First-principles data

- Ba₂Sn(001) [Pnma]: r2SCAN+rVV10 ionization potential 2.33 eV
- HfNiRh₂ [P4/mmm]: r²SCAN volume 14.3 Å³ per atom
- Nb₆V₃Ni₃C₂ [Imm2]: r²SCAN shear modulus 122 GPa, Young's modulus 309 GPa
- BiSb₂Te₄(0001) [R3̄m]: r2SCAN+rVV10 surface energy 0.19 J/m²
- Lu2ZrO5 [Cmcm], neutral O vacancy: r²SCAN change of the net moment by a vacancy 0.00 μB
- ScMg₃Au₂(010) [Pmc2₁]: r²SCAN work function 3.64 eV
- Sc₂RhIn [Fm3̄m]: r²SCAN bulk modulus 107 GPa
- Hf3Ti2Al3 [P63/mcm], (10-10) surface: the study of adsorption in HSE06+D4 (starting from r2SCAN's structures) adsorption energy of N by HSE06+D4 -3.51 eV
- SnGe2Sb3 [C2/m]: optB86b-vdW net magnetic moment 0.00 μB per atom
- YCo2In [Pmma]: r²SCAN volume 18.1 Å³ per atom
- CaBiO₂Cl [P2₁/m]: r2SCAN+rVV10 electrons' distance to the next band at their edge 0.82 eV, holes' least distance to the next band, among the states near their edge 0.25 eV, hole mass in the lightest direction 1.53 mₑ, hole mass in the heaviest direction 2.59 mₑ, distance from the holes' edge to the other spin's 0.00 eV, holes' distance to the next band at their edge 0.53 eV
- Zr₅NbC₆ [C2/m], interstitial C (Cᵢ): LDA binding energy of one added C atom -3.25 eV, volume that one added C atom takes up 7.7 Å³, change of the cell's net moment with one C atom added 0.00 μB